Computed values

AuCoS2 (P6_3/mmc)
functional: r2SCAN meta-GGA
square root of the per-axis mean-square displacement (MSD) of Co at 0 K: 0.035 Å
square root of the per-axis mean-square displacement (MSD) of Au at 0 K: 0.038 Å
square root of the per-axis mean-square displacement (MSD) of S at 0 K: 0.043 Å

2H-PbI2 (P-3m1), holes
functional: r2SCAN + SOC
Seebeck coefficient at 900 K and a carrier concentration of 1e+18 cm⁻³: 751 μV K⁻¹
Seebeck coefficient at 900 K and a carrier concentration of 1e+19 cm⁻³: 553 μV K⁻¹
Seebeck coefficient at 900 K and a carrier concentration of 1e+20 cm⁻³: 359 μV K⁻¹
Seebeck coefficient at 900 K and a carrier concentration of 1e+21 cm⁻³: 182 μV K⁻¹

La2Be2GeO7 (P-421m)
functional: r2SCAN meta-GGA
remark: signs depend on the cell's orientation
electro-optic tensor element r41: -0.31 pm/V
electro-optic tensor element r63: -0.24 pm/V

Mn3Al10 (P63/mmc)
functional: r2SCAN meta-GGA
frequency of the highest phonon mode: 436 cm-1
average phonon frequency ⟨ω⟩: 249 cm-1
TD derived from the average phonon frequency: 478 K
maximum phonon gap width Δω_max: 27 cm-1
ZPE: 46.3 meV per atom
gravimetric heat capacity at constant volume (298 K): 0.657 kJ/(kg K)

hexagonal strontium nickelate
functional: r2SCAN+U + SOC
σ/τ (undoped, 900 K): 0.00023 ×10¹⁸ per Ω m s

SrSi7P10 (P1)
functional: r2SCAN meta-GGA
vibrational frequency with the highest IR intensity: 506 cm-1
integrated intensity of the strongest infrared absorption band: 1132 km/mol
summed IR intensity ΣI_IR: 7018 km/mol
highest longitudinal-optic (LO) polar mode frequency: 537 cm-1

barium divanadate (P-1), hole-type charge carriers
functional: r2SCAN + SOC
remark: The holes are so heavy that they may hop rather than move in bands, which the calculation assumes
Seebeck coefficient at 300 K and a carrier concentration of 1e+18 cm⁻³: 726 μV K⁻¹
Seebeck coefficient at 300 K and a carrier concentration of 1e+19 cm⁻³: 528 μV K⁻¹
Seebeck coefficient at 300 K and a carrier concentration of 1e+20 cm⁻³: 329 μV K⁻¹
Seebeck coefficient at 300 K and a carrier concentration of 1e+21 cm⁻³: 126 μV K⁻¹

ScYLa2S6 (P2_1/c), negative charge carriers (e⁻)
functional: r2SCAN + SOC
Seebeck coefficient at 900 K and a carrier concentration of 1e+18 cm⁻³: -772 μV K⁻¹
Seebeck coefficient at 900 K and a carrier concentration of 1e+19 cm⁻³: -574 μV K⁻¹
Seebeck coefficient at 900 K and a carrier concentration of 1e+20 cm⁻³: -377 μV K⁻¹
Seebeck coefficient at 900 K and a carrier concentration of 1e+21 cm⁻³: -191 μV K⁻¹

scheelite-type yttrium vanadate, at T = 600 K
functional: r2SCAN meta-GGA
median heat-carrier MFP: 11 nm
median velocity of the phonons responsible for heat conduction: 3.4 km/s
median phonon lifetime (heat-carrying modes): 2.6 ps

zinc monosulfide (P6_3mc), negative charge carriers (e⁻)
functional: r2SCAN + SOC
Seebeck coefficient at 600 K and a carrier concentration of 1e+18 cm⁻³: -381 μV K⁻¹
Seebeck coefficient at 600 K and a carrier concentration of 1e+19 cm⁻³: -190 μV K⁻¹
Seebeck coefficient at 600 K and a carrier concentration of 1e+20 cm⁻³: -57 μV K⁻¹

zinc germanium dinitride (P2_1/c), at T = 600 K
functional: r2SCAN meta-GGA
κ_lat: 17 W m-1 K-1
isotopically pure κph: 17 W m-1 K-1
κph with boundary scattering for 100 nm grains: 7.4 W m-1 K-1
thermal diffusivity due to phonons: 5.4 mm²/s
ρc_v: 3.14 MJ/(m³ K)
heat-capacity-weighted phonon–phonon linewidth in per cent of frequency: 1.9

Se2F (P1)
functional: r2SCAN+rVV10
frequency of the highest phonon mode: 490 cm-1
highest zone-center longitudinal optical phonon frequency: 489 cm-1
average phonon frequency ⟨ω⟩: 179 cm-1
TD derived from the average phonon frequency: 343 K
maximum phonon gap width Δω_max: 104 cm-1
ZPE: 33.2 meV per atom